DFT results

[r²SCAN] Si diffusion along the Σ3 (111)[1-10] symmetric tilt grain boundary in bcc W (remark: this method missed its lab check): solute segregation energy from the preferred site in bulk tungsten (negative for binding) = -1.65 eV